## 2H-WS2 (P63/mmc), N on S's site next to Ta on W's site, 2H polytype, at the measured lattice, charge 0, Cs symmetry
r2SCAN results
interatomic distance d_N–W from the defect N, averaged over 2 adjacent W atoms: 1.992 Å
total spin moment m_spin: 0 Bohr magnetons